Calculations on Ca3MoO6 (R-3, no. 148) with r²SCAN yield a gap slope with pressure of 15.6 meV/GPa, a theoretical gap slope with log volume of -1.83 eV, a theoretical least direct gap slope with log volume of -1.83 eV and a hydrostatic bulk modulus of 117 GPa.